compound & space group & case & functional & result \\
\hline
Rb2YScS4 & P-3m1 & (11-20) surface, 9.8 Å film & r2SCAN+D3(BJ)-ATM & IP 4.4 eV \\
CaCl$_{6}$CsMn & C2, #5 & substitutional oxygen on the chlorine site (site 1 of 3), 1/18 substitution & LDA+U & total magnetization of the cell 11 Bohr magnetons; maximum spin magnetic moment on a single atom 3.943 Bohr magnetons \\
Ga$_{8}$P$_{5}$Sb$_{3}$ & R3, #146 & neutral antimony on the gallium site (next to 4 P), 32-atom supercell, referenced to the pure elements & r2SCAN+D4 & formation enthalpy 0.9 eV \\
θ-MnN & - & substitutional cobalt on the manganese site, 1/16 substitution & DFT (r2SCAN) & DOS near E$_{F}$ (about ±0.4 eV) 0.298 states/eV per atom; near-E$_{F}$ spin polarization -0.72 %; total magnetization of the cell 2.416 Bohr magnetons; maximum spin magnetic moment on a single atom 3.429 Bohr magnetons \\